- MoTa3 in Immm: r²SCAN density ρ 15.28 g/cm³, energy relative to the most stable decomposition products 7 meV/atom, cohesion energy 7.49 eV atom⁻¹, DOS(EF) 0.88 per eV per atom
- HfPtSi in Pnma: GGA-PBEsol density ρ 14.09 g/cm³, energy relative to the most stable decomposition products -99 meV/atom, DOS(EF) 0.09 per eV per atom
- chalcopyrite CuAlSe2 in I-42d: r2SCAN+rVV10 density ρ 4.83 g/cm³, energy relative to the most stable decomposition products -35 meV/atom, cohesion energy 4.05 eV atom⁻¹ [expt.: density 4.7 g/cm³ (chalcopyrite)]
- Cu8Ti15SiO40 in P1: HSE06 density ρ 4.71 g/cm³, energy relative to the most stable decomposition products 71 meV/atom